Calculated properties

Formula  System  Functional  Remark  ΔE_vac on adsorption [eV]
adsorbed CF2 on Si(110):H with every surface Si site bearing one H  molecularly adsorbed at 0.80 per nm²  r2SCAN+rVV10  at best metastable, as a reacted form is lower in r2SCAN+rVV10; a bond of the surface opens  0.28